First-principles data

HN(CH<sub>3</sub>)<sub>2</sub> adsorbed on an aluminum-terminated γ-TiAl(110) slab / r²SCAN+rVV10//rev-vdW-DF2 (remark: the same calculation in rev-vdW-DF2 missed its lab check on binding energies; the slab's lower magnetic state isn't used) / Gibbs adsorption energy within the harmonic approximation at 200 °C and 10 Pa 0.04 eV / Gibbs adsorption energy within the harmonic approximation at 300 °C and 10 Pa 0.29 eV / Gibbs adsorption energy within the harmonic approximation at 400 °C and 10 Pa 0.54 eV